WC run on Fe2Ni (P-3m1) (remark: doubtful: it includes the strain energy of another functional's geometry) finished: energy relative to the Cmme structure = 43.97 meV/atom